| crystal | case | method | remark | Bader charge of the attacked La [e] | Bader charge of the leaving O [e] | Bader charge of the molecule's N [e] | Bader charge of the transferred H [e] |
|---|---|---|---|---|---|---|---|
| La2Si2O7 in the amorphous state | reaction La-O + NH3 → La-NH2 + H-O of one molecule with one La-O bond, at one 2.64 Å bond picked as typical, with the attacked La bonded to 8 O, and the leaving O to 1 Si and 3 La at angles of 94°, 98° and 113° to the bond, with the molecule beside it, before it reacts | r2SCAN+rVV10 | a learned potential made the glass | 2.21 | -1.55 | -1.32 | 0.46 |